Computed values

crystal; system; functional; P–Zn distance to the 4 nearest Zn neighbors [Å]; P–Zn stretching force constant for the 4 nearest Zn neighbors [eV/Å²]
zinc-blende ZnSe; substitutional P on the Se site (PSe), in the q = -1 charge state; DFT (PBEsol); 2.28; 7.1